Within PBEsol+D3, monoclinic cesium potassium lithium antimonide (Cs<sub>3</sub>KLi<sub>2</sub>Sb<sub>2</sub>) (space group Pm, No. 6) (remark: doubtful: it includes the strain energy of another functional's geometry) is found to have a ΔH<sub>mix</sub> relative to K<sub>2</sub>LiSb (Cmcm) and Cs<sub>2</sub>LiSb (Cmcm) of 7.337 meV per atom.